Computed values

the product complex of the gas-phase protolysis Sc(Me-amd)Cp2 + HCOOH → Sc(HCOO)Cp2 + HMe-amd, singlet; HMe-amd: N,N'-dimethylacetamidine, Me-amd: N,N'-dimethylacetamidinate by ωB97X-D3(BJ) → Sc-N bond length (bond that breaks during the reaction) 2.28 Å, MBO(Sc–N) for the bond broken during the reaction 0.45, H-O bond length (bond that breaks during the reaction) 1.93 Å, MBO(H–O) for the bond broken during the reaction 0.07, distance between the Sc and O atoms that become bonded in the reaction 2.04 Å, Mayer bond index of the Sc-O bond that the reaction creates 0.51
transition state of the gas-phase ligand exchange Sc(N(CH3)2)3 + Si2H6 → ScH(N(CH3)2)2 + CH3N(CH3)SiH2SiH3, singlet path by ωB97X-D3(BJ) → interatomic distance R(Sc-N) of the cleaving bond 2.08 Å, bond order (Mayer) of the Sc–N bond undergoing cleavage 0.58, interatomic distance R(Si-H) of the cleaving bond 1.54 Å, bond order (Mayer) of the Si–H bond undergoing cleavage 0.67, interatomic distance R(Sc-H) of the incipient bond 2.11 Å, Mayer bond index for the forming Sc-H bond 0.27
second activated complex formed when an aqueous HF2⁻ ion cleaves the scandium–nitrogen bond of the ScN model compound Sc(OH)F(H2O)-NHSc(OH)2(H2O), 3 further explicit waters, etchant at 1 mol/L, a path on which the metal first binds the new group; at this point: Sc-F forms by B3LYP-D4/C-PCM → Sc–N(leaving group) distance 2.245 Å, imag. freq. (abs. value) 120 cm⁻¹, scandium–fluorine separation along the forming bond 2.677 Å, angle between the forming bond and the leaving-group bond 70 degrees